Task: estimate the SG4 result for Ca8Ir (space group Fm-3m).
Answer: Hill-averaged shear modulus GH 9.12 GPa, Young's modulus E in the Hill approximation 23.64 GPa, single-crystal elastic constant C11 26.80 GPa, single-crystal elastic constant C12 15.52 GPa, single-crystal elastic constant C44 12.59 GPa and polycrystalline Poisson's ratio ν (Hill average) 0.296

Task: estimate the PET-OMat-S (machine-learned potential) result for LaCoH6 (space group R-3m).
Answer: Hill-averaged shear modulus GH 44.59 GPa, Young's modulus E in the Hill approximation 109.8 GPa, single-crystal elastic constant C11 147.8 GPa, single-crystal elastic constant C12 36.58 GPa, single-crystal elastic constant C13 33.46 GPa and single-crystal elastic constant C33 115.5 GPa

Task: estimate the PET-OMAD-S (machine-learned potential) result for MgTiCl6 (space group P3).
Answer: Hill-averaged shear modulus GH 7.14 GPa, Young's modulus E in the Hill approximation 18.08 GPa, Γ-point frequency of the computational cell's topmost phonon branch 444.2 cm^-1, ΔE vs. R-3 order 22.49 meV/atom, polycrystalline Poisson's ratio ν (Hill average) 0.266 and longitudinal sound velocity vl (polycrystalline) 2.970 km/s

Q: What does PET-MAD-S 1.6 (machine-learned potential) give for CaYAu2Sn2 (space group P-3m1)?
A: The Hill-averaged shear modulus GH is 29.17 GPa, the Young's modulus E in the Hill approximation is 74.93 GPa, the single-crystal elastic constant C11 is 141.5 GPa, the single-crystal elastic constant C12 is 59.40 GPa, the single-crystal elastic constant C13 is 40.55 GPa and the single-crystal elastic constant C33 is 48.84 GPa.

Task: estimate the DFT (r2SCAN) result for Cu2ZnIn2Se5 (space group Cm).
Answer: Hill-averaged shear modulus GH 24.40 GPa, Young's modulus E in the Hill approximation 64.66 GPa, polycrystalline Poisson's ratio ν (Hill average) 0.325, longitudinal sound velocity vl (polycrystalline) 4.100 km/s, polycrystalline transverse sound velocity 2.087 km/s and elastic Debye temperature θD 240.7 K

Q: What does DFT (PBEsol) give for Cd3Zn3S2Te4 (space group P3m1)?
A: The Hill-averaged shear modulus GH is 17.18 GPa, the Young's modulus E in the Hill approximation is 46.21 GPa, the single-crystal elastic constant C11 is 70.77 GPa, the single-crystal elastic constant C12 is 38.79 GPa, the single-crystal elastic constant C13 is 33.84 GPa and the single-crystal elastic constant C33 is 94.90 GPa.

Q: What does SevenNet-l3i5 (machine-learned potential) give for MgSc2HfO6 (space group R-3)?
A: The Hill-averaged shear modulus GH is 65.91 GPa, the Young's modulus E in the Hill approximation is 166.8 GPa, the single-crystal elastic constant C11 is 321.5 GPa, the single-crystal elastic constant C12 is 125.6 GPa, the single-crystal elastic constant C13 is 42.68 GPa and the single-crystal elastic constant C33 is 134.7 GPa.

Task: estimate the MACE-MPA-0 (machine-learned potential) result for SrOs2O6 (space group P63/mcm).
Answer: Hill-averaged shear modulus GH 29.44 GPa, Young's modulus E in the Hill approximation 79.04 GPa, single-crystal elastic constant C11 175.5 GPa, single-crystal elastic constant C12 99.02 GPa, single-crystal elastic constant C13 47.70 GPa and single-crystal elastic constant C33 87.23 GPa

Q: What does rev-vdW-DF2 give for BS (space group P-3m1)?
A: The Hill-averaged shear modulus GH is 40.32 GPa, the Young's modulus E in the Hill approximation is 98.16 GPa, the single-crystal elastic constant C11 is 299.6 GPa, the single-crystal elastic constant C12 is 37.94 GPa and the single-crystal elastic constant C13 is 10.26 GPa.

Task: estimate the PET-MAD-S 1.6+D3(BJ) (machine-learned potential) result for Hf2Ti2SnS10 (space group C2/m).
Answer: Hill-averaged shear modulus GH 24.71 GPa, Young's modulus E in the Hill approximation 61.05 GPa and polycrystalline Poisson's ratio ν (Hill average) 0.235

Q: What does MACE-MPA-0 (machine-learned potential) give for Ti6Zn2C (space group Fm-3m)?
A: The Hill-averaged shear modulus GH is 47.15 GPa, the Young's modulus E in the Hill approximation is 124.4 GPa, the single-crystal elastic constant C11 is 147.5 GPa, the single-crystal elastic constant C12 is 98.16 GPa, the single-crystal elastic constant C44 is 72.59 GPa and the polycrystalline Poisson's ratio ν (Hill average) is 0.319.

Task: estimate the MACE-MPA-0 (machine-learned potential) result for HfMoW2O10 (space group Cm).
Answer: Hill-averaged shear modulus GH 64.90 GPa, Young's modulus E in the Hill approximation 172.3 GPa, polycrystalline Poisson's ratio ν (Hill average) 0.328, longitudinal sound velocity vl (polycrystalline) 6.225 km/s, polycrystalline transverse sound velocity 3.151 km/s and elastic Debye temperature θD 430.7 K